Computed values

According to DFT-HSE06, KS₂F₉ in P1̄ has a calculated layer band gap of 5.44 eV.
At the DFT-r2SCAN level, a random alloy of La1.25Lu0.75O3 in Ia-3 shows a mean nearest neighbour distances (La–O) of 2.43 Å and a mean nearest neighbour distances (Lu–O) of 2.27 Å.
At the r²SCAN+rVV10 with HSE06 band edges level, a P_Si center in SiS₂ (silicon disulfide) in P2₁/c shows an emission width at 300 K (hole capture at charge 0) of 0.61 eV.
At the DFT-HSE06 level, the (311) facet of CaY₂O₄ in Fd3̄m (terminated by a half-occupied layer of Y over 3 O, from the bulk band edges) shows an ionization potential of 5.8 eV.
At the DFT-r2SCAN level, the (010) surface of Al5O6(BO3) in Cmc21 (ending in Al over half a plane of O, B, half a plane of O and 2 Al, from the bulk band edges) shows an ionization potential of 8.4 eV.
At the r²SCAN+rVV10 level, the (100) surface of BaSrMgAsP in Cmc21 (ending in BaSrMgAsP over BaSrMgAsP) shows an outer atoms move out from slab middle (Sr) of -0.11 Å, an outer atoms move out from slab middle (P) of 0.02 Å, an outer atoms move out from slab middle (Ba) of -0.07 Å, an outer atoms move out from slab middle (Mg) of -0.08 Å and an outer atoms move out from slab middle (As) of -0.14 Å.
At the DFT-r2SCAN level, a neutral Ta vacancy in LaTa3O9 in P21/m (site 4f at 0.48 0.01 0.7, Ta-rich) shows a formation energy of 14.8 eV.
At the DFT-HSE06 level, the (100) facet of Ba₂ZnS₃ in Pnma (terminated by Ba over S (out of ZnS), a half-occupied layer of Ba, S, Zn (out of ZnS) and S, from the bulk band edges) shows an ionization potential of 3.3 eV.
At the DFT-r2SCAN level, the (100) surface of Ho3CrB7 in Cmcm (ending in Ho3CrB7 over Ho3CrB7) shows an outer atoms move out from slab middle (Ho) of 0.16 Å and an outer atoms move out from slab middle (Cr) of 0.03 Å.
According to r²SCAN+rVV10, stannite Cu₂CdSiTe₄ has a formation energy of -0.2 eV/atom.
At the DFT-HSE06 level, the (201) facet of Rb₂PdH₄ in P4₂/mnm (terminated by H over a half-occupied layer of Rb, H and Pd, from the bulk band edges) shows an electron affinity of 1.0 eV.
At the r²SCAN with HSE06 band edges level, a Mg_Cu center in Cu₂MgTiS₄ in I4̄2m (optimal growth conditions for forming the defect) (remark: further charges may be stable) shows a formation energy with Fermi level in mid gap of 0.70 eV.